Simulation summary

vacancy-compensated Gd-doped Pca2₁ ZrO2, Gd on 6.25% of cation sites and vacancies on 1.56% of O sites, (001) layer strained biaxially by -1%, random alloy modelled by a single Zr30Gd2O63 SQS, no domain walls, long axis as 1 and polarization direction as 3, fluorite taken as the nonpolar reference by r2SCAN (remark: not checked against measurements) => elastic constant C44 74 GPa, elastic constant C55 77 GPa, elastic constant C66 115 GPa
α-Al2O3, O_i-O_i pair, charge +1, spin 1/2, about C1 symmetry, nucleus: O with 1 O at 1.33 Å and 1 Al at 1.77 Å, part of the defect and with the most spin by HSE06 => isotropic ¹⁷O hyperfine coupling a -46.0 MHz, axial ¹⁷O hyperfine coupling b (A∥ = a + 2b) -102 MHz, quadrupole coupling eQVzz/h of ¹⁷O 14.8 MHz, field-gradient asymmetry η 0.81, net spin on the atom (in its Voronoi cell) 0.546 electrons, net s spin on the atom (in its PAW sphere) 0.009 electrons